Relaxed structures from a DFT study of the ligand transfer F* + BBr3 → Br* + BFBr2, which hands Br to a top Zr atom (originally bonded to 5 F and 3 O) on fluorinated monoclinic ZrO2(-111), with 18.0 F per nm²

They can include metastable forms and reference structures, such as a clean host or a free molecule. Learned potentials proposed many of the starting structures, and made any amorphous part.

A slab (BBr3F48O48Zr36), relaxed in r2SCAN+rVV10 with the first 48 atoms held:
136
Lattice="11.9703 0 0 -4.9808 11.1149 0 0 0 27.5" pbc="T T F"
F 9.416 1.998 6.005
F 3.769 5.708 6.004
F -1.879 9.416 6
F 6.556 1.361 6.582
F 0.907 5.067 6.582
F 7.224 8.771 6.582
F 2.499 2.951 6.812
F 8.819 6.657 6.812
F 3.168 10.36 6.813
F -0.054 2.424 6.918
F 6.268 6.127 6.92
F 0.618 9.832 6.919
F 1.662 0.015 7.116
F 7.983 3.722 7.116
F 2.332 7.427 7.116
F 10.669 0.321 7.457
F 5.018 4.027 7.456
F -0.633 7.733 7.457
Zr 9.733 2.516 7.792
Zr 4.082 6.221 7.793
Zr -1.568 9.925 7.79
O 4.276 0.652 7.855
O -1.375 4.358 7.854
O 4.945 8.062 7.856
Zr 6.382 0.217 8.083
Zr 0.73 3.923 8.081
Zr 7.05 7.628 8.082
Zr 3.832 2.529 8.253
Zr -1.818 6.235 8.253
Zr 4.502 9.94 8.254
F 8.421 0.907 8.529
F 2.77 4.612 8.528
F -2.88 8.319 8.529
Zr 0.496 0.382 8.725
Zr 6.815 4.087 8.724
Zr 1.165 7.793 8.724
F 1.828 2.098 8.913
F 8.149 5.802 8.914
F 2.499 9.507 8.915
O 5.924 2.207 8.965
O 0.273 5.912 8.964
O 6.593 9.617 8.966
O -0.662 2.122 9.224
O 5.658 5.827 9.225
O 0.008 9.533 9.225
O 8.57 3.279 9.473
O 2.92 6.984 9.473
O -2.73 10.69 9.473
O 3.851 2.963 10.198
O -1.798 6.671 10.198
O 4.523 10.374 10.202
O 6.659 0.244 10.518
O 1.004 3.946 10.512
O 7.324 7.652 10.512
O 0.223 0.289 10.841
O 6.544 3.991 10.84
O 0.892 7.698 10.839
Zr 5.555 2.021 11.127
Zr -0.093 5.725 11.125
Zr 6.228 9.429 11.129
O 4.252 0.462 11.31
Zr -0.284 2.362 11.338
O -1.401 4.167 11.307
Zr 6.034 6.067 11.336
O 4.921 7.871 11.313
Zr 0.387 9.772 11.338
Zr 8.609 3.542 11.541
Zr 2.955 7.244 11.544
Zr -2.694 10.951 11.545
O 9.72 1.736 11.566
O 4.068 5.441 11.559
O -1.578 9.147 11.565
Zr 2.768 3.884 11.75
Zr -2.879 7.589 11.748
Zr 8.423 0.173 11.754
O 1.779 1.909 12.034
O 8.097 5.614 12.029
O 2.45 9.313 12.033
O 7.322 1.958 12.38
O 1.668 5.662 12.368
O -3.978 9.368 12.367
O 4.476 2.941 12.68
O -1.175 6.635 12.681
O 5.147 10.339 12.694
O -0.251 2.632 13.405
O 6.058 6.315 13.404
O 0.421 10.034 13.404
O 2.666 0.087 13.66
O 8.98 3.793 13.658
O 3.332 7.487 13.66
O 2.399 3.695 13.903
O -3.251 7.396 13.896
O 3.07 11.092 13.898
F 0.179 0.108 13.95
F 6.5 3.803 13.97
F 0.846 7.505 13.968
Zr 1.509 1.821 14.146
Zr 7.827 5.528 14.14
Zr 2.18 9.224 14.148
F 5.539 1.285 14.341
F 6.227 8.669 14.347
F -0.102 4.982 14.361
Zr 4.492 3.365 14.628
Zr -1.159 7.064 14.627
Zr 5.175 10.767 14.638
Zr 7.598 1.974 14.756
Zr 1.943 5.679 14.799
Zr -3.698 9.381 14.797
O 9.699 1.536 14.964
O 4.047 5.245 15.024
O -1.59 8.948 14.998
Zr -1.419 3.381 15.103
Zr 4.905 7.087 15.104
Zr -0.739 10.794 15.104
F 3.293 1.879 15.434
F -2.359 5.575 15.431
F 3.977 9.276 15.427
F 0.328 2.154 15.759
F 6.664 5.883 15.757
F 0.997 9.567 15.752
F 8.409 3.419 15.977
F 2.74 7.165 15.976
F 6.587 10.314 16.028
F -2.872 10.854 15.981
F 5.83 2.946 16.064
F 0.185 6.646 16.068
F 7.37 0.8 16.239
F 1.771 4.52 16.292
F 8.132 8.205 16.282
F 4.588 0.208 16.884
F -1.074 3.906 16.882
F 5.235 7.603 16.89
Br 9.835 0.539 18.313
Br 2.422 9.487 18.726
B 8.027 0.157 18.835
Br 6.934 1.542 19.508

A slab (BBr3F48O48Zr36), relaxed in r2SCAN+rVV10 with the first 48 atoms held:
136
Lattice="11.9703 0 0 -4.9808 11.1149 0 0 0 27.5" pbc="T T F"
F 9.416 1.998 6.005
F 3.769 5.708 6.004
F -1.879 9.416 6
F 6.556 1.361 6.582
F 0.907 5.067 6.582
F 7.224 8.771 6.582
F 2.499 2.951 6.812
F 8.819 6.657 6.812
F 3.168 10.36 6.813
F -0.054 2.424 6.918
F 6.268 6.127 6.92
F 0.618 9.832 6.919
F 1.662 0.015 7.116
F 7.983 3.722 7.116
F 2.332 7.427 7.116
F 10.669 0.321 7.457
F 5.018 4.027 7.456
F -0.633 7.733 7.457
Zr 9.733 2.516 7.792
Zr 4.082 6.221 7.793
Zr -1.568 9.925 7.79
O 4.276 0.652 7.855
O -1.375 4.358 7.854
O 4.945 8.062 7.856
Zr 6.382 0.217 8.083
Zr 0.73 3.923 8.081
Zr 7.05 7.628 8.082
Zr 3.832 2.529 8.253
Zr -1.818 6.235 8.253
Zr 4.502 9.94 8.254
F 8.421 0.907 8.529
F 2.77 4.612 8.528
F -2.88 8.319 8.529
Zr 0.496 0.382 8.725
Zr 6.815 4.087 8.724
Zr 1.165 7.793 8.724
F 1.828 2.098 8.913
F 8.149 5.802 8.914
F 2.499 9.507 8.915
O 5.924 2.207 8.965
O 0.273 5.912 8.964
O 6.593 9.617 8.966
O -0.662 2.122 9.224
O 5.658 5.827 9.225
O 0.008 9.533 9.225
O 8.57 3.279 9.473
O 2.92 6.984 9.473
O -2.73 10.69 9.473
O 3.851 2.963 10.199
O -1.799 6.672 10.198
O 4.521 10.374 10.201
O 6.657 0.241 10.516
O 1.006 3.945 10.512
O 7.324 7.652 10.512
O 0.224 0.289 10.84
O 6.544 3.993 10.839
O 0.893 7.699 10.839
Zr 5.558 2.02 11.127
Zr -0.093 5.724 11.125
Zr 6.227 9.429 11.126
O 4.254 0.461 11.314
Zr -0.284 2.362 11.337
O -1.399 4.166 11.306
Zr 6.035 6.066 11.335
O 4.922 7.871 11.314
Zr 0.386 9.771 11.339
Zr 8.608 3.541 11.543
Zr 2.955 7.244 11.544
Zr -2.693 10.95 11.545
O 9.721 1.736 11.565
O 4.069 5.44 11.562
O -1.579 9.146 11.565
Zr -2.882 7.589 11.749
Zr 8.419 0.177 11.753
Zr 2.768 3.882 11.75
O 1.78 1.907 12.036
O 8.096 5.616 12.031
O 2.449 9.315 12.038
O 7.322 1.958 12.371
O 1.668 5.662 12.367
O -3.98 9.369 12.365
O 4.479 2.938 12.683
O -1.175 6.638 12.682
O 5.147 10.345 12.686
O -0.251 2.623 13.404
O 6.06 6.312 13.405
O 0.415 10.023 13.409
O 2.668 0.084 13.659
O 8.995 3.803 13.652
O 3.333 7.484 13.658
O 2.401 3.693 13.906
O -3.252 7.398 13.903
O 3.066 11.094 13.906
F 0.18 0.1 13.972
F 6.505 3.798 13.975
F 0.847 7.504 13.972
Zr 1.512 1.817 14.148
Zr 7.832 5.523 14.143
Zr 2.179 9.221 14.151
F 6.228 8.675 14.342
F 5.548 1.274 14.351
F -0.098 4.982 14.357
Zr 4.495 3.364 14.627
Zr -1.159 7.069 14.627
Zr 5.165 10.775 14.627
Zr 7.592 1.965 14.799
Zr 1.944 5.678 14.802
Zr -3.708 9.378 14.806
O 9.697 1.543 14.978
O 4.049 5.243 15.025
O -1.601 8.948 15.018
Zr -1.415 3.384 15.095
Zr 4.908 7.084 15.094
Zr -0.745 10.791 15.101
F 3.301 1.875 15.431
F -2.353 5.582 15.434
F 3.981 9.274 15.418
F 0.339 2.177 15.757
F 6.667 5.878 15.757
F 1.011 9.58 15.763
F 8.403 3.447 15.97
F 2.739 7.17 15.972
F -2.907 10.868 15.974
F 5.836 2.934 16.066
F 0.181 6.644 16.067
F 6.522 10.316 16.054
F 7.411 0.808 16.285
F 1.773 4.525 16.297
F 8.108 8.216 16.299
F 4.562 0.19 16.888
F -1.088 3.903 16.884
F 5.243 7.6 16.879
Br 10.179 1.141 18.477
Br 3.223 9.644 18.772
B 4.946 10.42 18.944
Br 6.415 9.407 19.564

A slab (BBr3F48O48Zr36), relaxed in r2SCAN+rVV10 with the first 48 atoms held:
136
Lattice="11.9703 0 0 -4.9808 11.1149 0 0 0 27.5" pbc="T T F"
F 9.416 1.998 6.005
F 3.769 5.708 6.004
F -1.879 9.416 6
F 6.556 1.361 6.582
F 0.907 5.067 6.582
F 7.224 8.771 6.582
F 2.499 2.951 6.812
F 8.819 6.657 6.812
F 3.168 10.36 6.813
F -0.054 2.424 6.918
F 6.268 6.127 6.92
F 0.618 9.832 6.919
F 1.662 0.015 7.116
F 7.983 3.722 7.116
F 2.332 7.427 7.116
F 10.669 0.321 7.457
F 5.018 4.027 7.456
F -0.633 7.733 7.457
Zr 9.733 2.516 7.792
Zr 4.082 6.221 7.793
Zr -1.568 9.925 7.79
O 4.276 0.652 7.855
O -1.375 4.358 7.854
O 4.945 8.062 7.856
Zr 6.382 0.217 8.083
Zr 0.73 3.923 8.081
Zr 7.05 7.628 8.082
Zr 3.832 2.529 8.253
Zr -1.818 6.235 8.253
Zr 4.502 9.94 8.254
F 8.421 0.907 8.529
F 2.77 4.612 8.528
F -2.88 8.319 8.529
Zr 0.496 0.382 8.725
Zr 6.815 4.087 8.724
Zr 1.165 7.793 8.724
F 1.828 2.098 8.913
F 8.149 5.802 8.914
F 2.499 9.507 8.915
O 5.924 2.207 8.965
O 0.273 5.912 8.964
O 6.593 9.617 8.966
O -0.662 2.122 9.224
O 5.658 5.827 9.225
O 0.008 9.533 9.225
O 8.57 3.279 9.473
O 2.92 6.984 9.473
O -2.73 10.69 9.473
O 3.851 2.963 10.199
O -1.798 6.672 10.198
O 4.521 10.374 10.201
O 6.658 0.243 10.518
O 1.005 3.946 10.512
O 7.324 7.652 10.512
O 0.223 0.289 10.84
O 6.544 3.991 10.84
O 0.893 7.698 10.839
Zr 5.556 2.02 11.127
Zr -0.093 5.725 11.125
Zr 6.227 9.429 11.128
O 4.253 0.462 11.311
Zr -0.284 2.362 11.336
O -1.4 4.167 11.306
Zr 6.035 6.067 11.336
O 4.922 7.871 11.313
Zr 0.386 9.771 11.338
Zr 8.608 3.542 11.542
Zr 2.956 7.244 11.544
Zr -2.694 10.951 11.544
O 9.72 1.736 11.565
O 4.069 5.44 11.561
O -1.579 9.147 11.564
Zr -2.881 7.589 11.748
Zr 8.421 0.175 11.755
Zr 2.768 3.883 11.751
O 1.779 1.908 12.034
O 8.096 5.615 12.03
O 2.449 9.314 12.035
O 7.322 1.958 12.378
O 1.668 5.663 12.367
O -3.98 9.368 12.368
O 4.478 2.937 12.684
O -1.175 6.638 12.682
O 5.146 10.341 12.69
O -0.25 2.63 13.402
O 6.058 6.312 13.405
O 0.415 10.023 13.406
O 2.67 0.089 13.655
O 8.987 3.8 13.654
O 3.336 7.489 13.659
O 2.4 3.694 13.905
O -3.253 7.396 13.9
O 3.065 11.092 13.902
F 0.18 0.103 13.963
F 6.503 3.8 13.974
F 0.848 7.503 13.973
Zr 1.511 1.819 14.144
Zr 7.828 5.525 14.142
Zr 2.179 9.222 14.149
F 6.223 8.671 14.347
F 5.546 1.274 14.351
F -0.101 4.983 14.355
Zr 4.495 3.363 14.63
Zr -1.159 7.065 14.627
Zr 5.168 10.77 14.633
Zr 7.596 1.968 14.779
Zr 1.942 5.675 14.805
Zr -3.709 9.377 14.803
O 9.699 1.541 14.959
O 4.047 5.241 15.026
O -1.597 8.946 15.009
Zr -1.416 3.382 15.095
Zr 4.905 7.084 15.102
Zr -0.745 10.791 15.1
F 3.296 1.878 15.434
F -2.357 5.579 15.432
F 3.972 9.281 15.432
F 0.328 2.164 15.753
F 6.665 5.881 15.758
F 1.01 9.585 15.761
F 8.414 3.432 15.973
F 2.74 7.165 15.974
F 6.545 10.318 16.043
F -2.89 10.861 15.968
F 5.84 2.933 16.064
F 0.185 6.641 16.067
F 7.415 0.805 16.272
F 1.77 4.518 16.297
F 8.114 8.213 16.294
F 4.553 0.191 16.891
F -1.055 3.922 16.873
F 5.234 7.603 16.887
Br 9.69 1.045 18.393
Br 0.981 0.839 18.844
B -0.663 1.724 19.159
Br -0.738 3.266 20.249

A slab (BrF47O48Zr36), relaxed in r2SCAN+rVV10 with the first 48 atoms held:
132
Lattice="11.9703 0 0 -4.9808 11.1149 0 0 0 27.5" pbc="T T F"
F 9.416 1.998 6.005
F 3.769 5.708 6.004
F -1.879 9.416 6
F 6.556 1.361 6.582
F 0.907 5.067 6.582
F 7.224 8.771 6.582
F 2.499 2.951 6.812
F 8.819 6.657 6.812
F 3.168 10.36 6.813
F -0.054 2.424 6.918
F 6.268 6.127 6.92
F 0.618 9.832 6.919
F 1.662 0.015 7.116
F 7.983 3.722 7.116
F 2.332 7.427 7.116
F 10.669 0.321 7.457
F 5.018 4.027 7.456
F -0.633 7.733 7.457
Zr 9.733 2.516 7.792
Zr 4.082 6.221 7.793
Zr -1.568 9.925 7.79
O 4.276 0.652 7.855
O -1.375 4.358 7.854
O 4.945 8.062 7.856
Zr 6.382 0.217 8.083
Zr 0.73 3.923 8.081
Zr 7.05 7.628 8.082
Zr 3.832 2.529 8.253
Zr -1.818 6.235 8.253
Zr 4.502 9.94 8.254
F 8.421 0.907 8.529
F 2.77 4.612 8.528
F -2.88 8.319 8.529
Zr 0.496 0.382 8.725
Zr 6.815 4.087 8.724
Zr 1.165 7.793 8.724
F 1.828 2.098 8.913
F 8.149 5.802 8.914
F 2.499 9.507 8.915
O 5.924 2.207 8.965
O 0.273 5.912 8.964
O 6.593 9.617 8.966
O -0.662 2.122 9.224
O 5.658 5.827 9.225
O 0.008 9.533 9.225
O 8.57 3.279 9.473
O 2.92 6.984 9.473
O -2.73 10.69 9.473
O 3.852 2.967 10.196
O -1.8 6.671 10.2
O 4.521 10.373 10.2
O 6.656 0.242 10.514
O 1.006 3.947 10.511
O 7.328 7.649 10.518
O 0.224 0.287 10.841
O 6.544 3.994 10.84
O 0.894 7.7 10.839
Zr 5.555 2.02 11.124
Zr -0.092 5.725 11.123
Zr 6.228 9.429 11.129
O 4.25 0.46 11.306
Zr -0.289 2.363 11.339
O -1.397 4.166 11.3
Zr 6.039 6.066 11.344
O 4.923 7.872 11.313
Zr 0.385 9.771 11.338
Zr 8.609 3.543 11.543
Zr 2.958 7.248 11.543
Zr -2.693 10.947 11.543
O 9.718 1.735 11.561
O 4.073 5.443 11.57
O -1.58 9.142 11.569
Zr 8.42 0.177 11.749
Zr 2.768 3.886 11.744
Zr -2.883 7.581 11.758
O 1.774 1.911 12.03
O 8.101 5.608 12.044
O 2.449 9.319 12.035
O 7.318 1.959 12.372
O 1.669 5.666 12.366
O -3.98 9.364 12.375
O 4.467 2.929 12.676
O -1.169 6.632 12.685
O 5.149 10.351 12.686
O -0.269 2.614 13.411
O 6.079 6.329 13.411
O 0.418 10.03 13.406
O 9.014 3.785 13.645
O 2.668 0.087 13.652
O 3.338 7.496 13.655
O 2.397 3.7 13.898
F 6.487 3.809 13.944
O -3.247 7.387 13.917
O 3.071 11.107 13.902
F 0.182 0.101 13.975
F 0.852 7.514 13.959
Zr 1.512 1.822 14.133
Zr 2.184 9.231 14.149
Zr 7.835 5.504 14.166
F 5.544 1.279 14.343
F -0.085 4.97 14.385
F 6.224 8.698 14.358
Zr 4.482 3.373 14.618
Zr -1.148 7.077 14.623
Zr 5.163 10.796 14.629
Zr 7.577 1.982 14.775
Zr 1.957 5.691 14.791
Zr -3.705 9.382 14.799
O 9.682 1.565 15.027
O 4.057 5.258 15.001
O -1.6 8.954 15.012
Zr -1.42 3.388 15.125
Zr 4.915 7.1 15.099
Zr -0.746 10.798 15.099
F 3.294 1.878 15.422
F -2.321 5.568 15.423
F 3.977 9.296 15.424
F 0.356 2.201 15.745
F 6.662 5.895 15.765
F 1.015 9.596 15.758
F 8.296 3.55 15.893
F 2.747 7.184 15.964
F -2.909 10.871 15.967
F 5.811 2.943 16.054
F 0.197 6.666 16.061
F 6.493 10.365 16.07
F 7.414 0.845 16.282
F 1.816 4.545 16.295
F 8.091 8.24 16.299
F 4.556 0.199 16.884
F 5.229 7.613 16.887
Br -1.175 3.813 17.603

A slab (BBr3F48O48Zr36), relaxed in r2SCAN+rVV10 with the first 48 atoms held:
136
Lattice="11.9703 0 0 -4.9808 11.1149 0 0 0 27.5" pbc="T T F"
F 9.416 1.998 6.005
F 3.769 5.708 6.004
F -1.879 9.416 6
F 6.556 1.361 6.582
F 0.907 5.067 6.582
F 7.224 8.771 6.582
F 2.499 2.951 6.812
F 8.819 6.657 6.812
F 3.168 10.36 6.813
F -0.054 2.424 6.918
F 6.268 6.127 6.92
F 0.618 9.832 6.919
F 1.662 0.015 7.116
F 7.983 3.722 7.116
F 2.332 7.427 7.116
F 10.669 0.321 7.457
F 5.018 4.027 7.456
F -0.633 7.733 7.457
Zr 9.733 2.516 7.792
Zr 4.082 6.221 7.793
Zr -1.568 9.925 7.79
O 4.276 0.652 7.855
O -1.375 4.358 7.854
O 4.945 8.062 7.856
Zr 6.382 0.217 8.083
Zr 0.73 3.923 8.081
Zr 7.05 7.628 8.082
Zr 3.832 2.529 8.253
Zr -1.818 6.235 8.253
Zr 4.502 9.94 8.254
F 8.421 0.907 8.529
F 2.77 4.612 8.528
F -2.88 8.319 8.529
Zr 0.496 0.382 8.725
Zr 6.815 4.087 8.724
Zr 1.165 7.793 8.724
F 1.828 2.098 8.913
F 8.149 5.802 8.914
F 2.499 9.507 8.915
O 5.924 2.207 8.965
O 0.273 5.912 8.964
O 6.593 9.617 8.966
O -0.662 2.122 9.224
O 5.658 5.827 9.225
O 0.008 9.533 9.225
O 8.57 3.279 9.473
O 2.92 6.984 9.473
O -2.73 10.69 9.473
O 3.852 2.966 10.199
O -1.8 6.67 10.201
O 4.522 10.373 10.199
O 6.654 0.244 10.512
O 1.009 3.949 10.515
O 7.327 7.649 10.518
O 0.224 0.286 10.841
O 6.543 3.994 10.84
O 0.894 7.698 10.839
Zr 5.556 2.02 11.126
Zr -0.093 5.725 11.123
Zr 6.227 9.43 11.13
O 4.25 0.46 11.31
Zr -0.288 2.363 11.34
O -1.397 4.167 11.297
Zr 6.039 6.066 11.346
O 4.921 7.872 11.312
Zr 0.383 9.771 11.335
Zr 8.608 3.546 11.543
Zr 2.959 7.249 11.541
Zr -2.695 10.946 11.543
O 9.72 1.737 11.56
O 4.072 5.442 11.571
O -1.583 9.142 11.564
Zr 8.421 0.18 11.744
Zr 2.769 3.883 11.749
Zr -2.884 7.58 11.759
O 1.775 1.907 12.031
O 8.1 5.608 12.043
O 2.448 9.32 12.027
O 7.32 1.961 12.369
O 1.671 5.665 12.375
O -3.981 9.363 12.376
O 4.466 2.927 12.684
O -1.168 6.635 12.685
O 5.147 10.35 12.685
O -0.267 2.616 13.409
O 6.086 6.345 13.411
O 0.409 10.019 13.401
O 9.019 3.792 13.641
O 2.66 0.077 13.655
O 3.331 7.501 13.657
O 2.393 3.691 13.9
F 6.487 3.817 13.929
O -3.245 7.388 13.915
O 3.069 11.107 13.892
F 0.177 0.101 13.974
F 0.856 7.512 13.959
Zr 1.51 1.819 14.136
Zr 2.182 9.237 14.139
Zr 7.836 5.506 14.167
F 5.546 1.26 14.323
F -0.088 4.972 14.382
F 6.218 8.703 14.358
Zr 4.491 3.367 14.624
Zr -1.146 7.076 14.625
Zr 5.159 10.792 14.63
Zr 7.576 1.977 14.773
Zr 1.962 5.691 14.766
Zr -3.707 9.384 14.796
O 4.057 5.255 14.944
O 9.685 1.564 15.016
O -1.602 8.952 15.017
Zr -1.422 3.388 15.123
Zr 4.914 7.099 15.101
Zr -0.745 10.795 15.097
F 3.305 1.866 15.414
F -2.324 5.574 15.426
F 3.965 9.296 15.424
F 0.349 2.199 15.744
F 6.644 5.867 15.766
F 1.015 9.587 15.752
F 8.309 3.547 15.888
F 5.871 2.895 16.019
F 2.778 7.143 15.978
F -2.91 10.869 15.974
F 0.206 6.668 16.058
F 6.492 10.369 16.071
F 7.44 0.817 16.27
F 1.799 4.538 16.28
F 8.087 8.234 16.293
F 4.57 0.192 16.881
F 5.269 7.648 16.871
Br -1.185 3.818 17.603
Br 4.367 4.615 18.359
Br 2.246 2.084 18.719
B 2.629 3.941 18.817
F 1.735 4.781 19.255

A slab (BBr3F48O48Zr36), relaxed in r2SCAN+rVV10 with the first 48 atoms held:
136
Lattice="11.9703 0 0 -4.9808 11.1149 0 0 0 27.5" pbc="T T F"
F 9.416 1.998 6.005
F 3.769 5.708 6.004
F -1.879 9.416 6
F 6.556 1.361 6.582
F 0.907 5.067 6.582
F 7.224 8.771 6.582
F 2.499 2.951 6.812
F 8.819 6.657 6.812
F 3.168 10.36 6.813
F -0.054 2.424 6.918
F 6.268 6.127 6.92
F 0.618 9.832 6.919
F 1.662 0.015 7.116
F 7.983 3.722 7.116
F 2.332 7.427 7.116
F 10.669 0.321 7.457
F 5.018 4.027 7.456
F -0.633 7.733 7.457
Zr 9.733 2.516 7.792
Zr 4.082 6.221 7.793
Zr -1.568 9.925 7.79
O 4.276 0.652 7.855
O -1.375 4.358 7.854
O 4.945 8.062 7.856
Zr 6.382 0.217 8.083
Zr 0.73 3.923 8.081
Zr 7.05 7.628 8.082
Zr 3.832 2.529 8.253
Zr -1.818 6.235 8.253
Zr 4.502 9.94 8.254
F 8.421 0.907 8.529
F 2.77 4.612 8.528
F -2.88 8.319 8.529
Zr 0.496 0.382 8.725
Zr 6.815 4.087 8.724
Zr 1.165 7.793 8.724
F 1.828 2.098 8.913
F 8.149 5.802 8.914
F 2.499 9.507 8.915
O 5.924 2.207 8.965
O 0.273 5.912 8.964
O 6.593 9.617 8.966
O -0.662 2.122 9.224
O 5.658 5.827 9.225
O 0.008 9.533 9.225
O 8.57 3.279 9.473
O 2.92 6.984 9.473
O -2.73 10.69 9.473
O 3.852 2.966 10.199
O -1.8 6.67 10.201
O 4.522 10.373 10.199
O 6.655 0.244 10.513
O 1.009 3.949 10.515
O 7.327 7.65 10.519
O 0.223 0.286 10.841
O 6.542 3.994 10.84
O 0.894 7.697 10.838
Zr 5.556 2.02 11.126
Zr -0.094 5.726 11.123
Zr 6.228 9.43 11.13
O 4.25 0.46 11.308
Zr -0.288 2.364 11.34
O -1.397 4.167 11.298
Zr 6.038 6.066 11.346
O 4.921 7.872 11.312
Zr 0.383 9.771 11.335
Zr 8.608 3.545 11.543
Zr 2.959 7.249 11.541
Zr -2.695 10.947 11.544
O 9.719 1.737 11.561
O 4.072 5.442 11.571
O -1.583 9.142 11.563
Zr 8.422 0.179 11.744
Zr 2.769 3.882 11.748
Zr -2.884 7.581 11.759
O 1.774 1.908 12.03
O 8.101 5.608 12.042
O 2.447 9.32 12.028
O 7.32 1.96 12.37
O 1.671 5.665 12.376
O -3.981 9.364 12.376
O 4.465 2.925 12.686
O -1.169 6.635 12.684
O 5.148 10.349 12.685
O -0.267 2.616 13.41
O 6.086 6.347 13.41
O 0.408 10.019 13.402
O 9.016 3.789 13.641
O 2.666 0.083 13.653
O 3.331 7.501 13.656
O 2.393 3.69 13.899
F 6.485 3.819 13.926
O -3.247 7.388 13.915
O 3.07 11.106 13.891
F 0.178 0.1 13.976
F 0.854 7.512 13.959
Zr 1.51 1.819 14.137
Zr 2.18 9.237 14.139
Zr 7.834 5.506 14.165
F 5.544 1.26 14.326
F -0.09 4.974 14.381
F 6.216 8.7 14.359
Zr 4.49 3.365 14.627
Zr -1.148 7.077 14.625
Zr 5.158 10.791 14.63
Zr 7.579 1.978 14.769
Zr 1.963 5.692 14.754
Zr -3.71 9.381 14.801
O 4.056 5.255 14.938
O 9.689 1.564 15.014
O -1.605 8.953 15.018
Zr -1.422 3.389 15.125
Zr 4.913 7.097 15.104
Zr -0.748 10.795 15.098
F 3.299 1.872 15.424
F -2.325 5.574 15.424
F 3.964 9.295 15.424
F 0.354 2.201 15.748
F 6.644 5.867 15.765
F 1.014 9.589 15.754
F 8.317 3.544 15.889
F 5.888 2.893 16.012
F 2.775 7.14 15.973
F -2.913 10.871 15.969
F 0.2 6.673 16.059
F 6.492 10.365 16.07
F 7.447 0.816 16.266
F 1.794 4.541 16.272
F 8.084 8.229 16.295
F 4.564 0.201 16.881
F 5.257 7.64 16.877
Br -1.182 3.825 17.603
Br 4.381 4.348 18.273
B 2.56 4.554 18.855
F 1.853 3.474 19.034
Br 1.837 6.26 19.252
